First-principles data

According to DFT (r2SCAN), Ni_i at the core of the undissociated screw dislocation in gallium monoarsenide (F-43m, No. 216) (Burgers vector 1/2⟨110⟩, line along ⟨110⟩, core structure: glide set, reconstructed with a double period, one defect per 16.0 Å of line) (remark: this method missed its lab check in Si) has a dislocation binding energy of the defect with charge 0, positive if attractive of 1.09 eV.